Computed values

Task: estimate the PBEsol result for C1 Hf1 N1 Ti1 in P3m1, no. 156.
Answer: phonon-limited resistivity at 300 K 33 μΩ cm